Q: What does DFT-r2SCAN give for Ir$_{2}$Rh(10$\bar{1}$0) in P$\bar{3}$m1, No. 164 (9.3 Å film)?
A: The density of states within about 0.2 eV of the Fermi level is 1.209 states/eV per atom.

Q: What does DFT-PBEsol give for the point defect V$_\text{Hf}$[0] in CaHfCu$_{4}$Al$_{2}$ in P$\bar{6}$m2, No. 187 (32-atom cell, from the pure elements) (remark: doubtful)?
A: The defect formation energy is 2.32 eV.

Task: estimate the MS1 result for the point defect Rh$_\text{Zr}$ in AlB2-type zirconium diboride (1 in 8).
Answer: density of states within about 0.4 eV of the Fermi level 0.228 states/eV per atom

Q: What does SG4 give for Cu$_{2}$SiS$_{3}$ in Fdd2, No. 43?
A: The calculated band gap is 0.92 eV.
In experiments on Cu2SiS3 (phase not stated), the band gap is 2.56 eV.

Q: What does DFT-HSE06 give for the point defect Fe$_\text{Au}$ (next to 9 Au and 3 Sn) in ζ′-Au$_{5}$Sn (1 in 20)?
A: The substitution energy is 0.18 eV.

Task: estimate the HISS result for the (11-20) surface of RbKCd2As2 in P-3m1 (9.0 Å film).
Answer: ionization potential 4.28 eV

Q: What does DFT-r2SCAN give for In5Ga3As4Sb4 in P1?
A: The lattice constant a is 4.355 Å, the lattice constant b is 7.577 Å and the lattice constant c is 14.94 Å.

Q: What does DFT (LDA) give for red lead(100) in Pbam, No. 55 (17.0 Å film)?
A: The calculated smallest direct gap is 1.402 eV.

Q: What does MACE-MPA-0+D3(BJ) (machine-learned potential) give for the point defect P$_\text{In}$[0] (site 3 of 5) in In$_{5}$AlP$_{3}$Sb$_{3}$ in Cm, No. 8 (36-atom cell, from the pure elements)?
A: The defect formation energy is 1.42 eV.

Q: What does DFT-PBEsol give for V$_{3}$Mo$_{5}$ in P4/mmm, No. 123?
A: The bulk modulus is 254 GPa.

Q: What does r2SCAN+rVV10 give for the point defect Cr$_\text{S}$ in gallium(II) sulfide in R$\bar{3}$m, No. 166 (12.5% Cr)?
A: The net spin moment of the cell is 4 μB and the largest spin moment on one atom is 3.875 μB.

Task: estimate the v2-sregTM result for AuAsTe(100) in C2/m, No. 12 (11.9 Å film).
Answer: work function 4.71 eV

Task: estimate the DFT (LDA) result for CuCrGeS$_{4}$ in C2/m, No. 12.
Answer: largest spin moment on one atom 2.941 μB

Q: What does r2SCAN+rVV10 give for RbCrCl$_{3}$ in C2/c, No. 15 (remark: not the ground state)?
A: The volume is 26.0 Å³ per atom.

Task: estimate the DFT-PBEsol result for the point defect V$_\text{Ba}$[0] (5-fold site) in Ba$_{2}$S in P4/nmm, No. 129 (24-atom cell).
Answer: density of states within about 0.4 eV of the Fermi level 0.776 states/eV per atom

Q: What does TASK give for ordered BaSe$_{0.5}$Te$_{0.5}$(110) in P4/mmm, No. 123 (13.5 Å film)?
A: The electron affinity is 1.23 eV.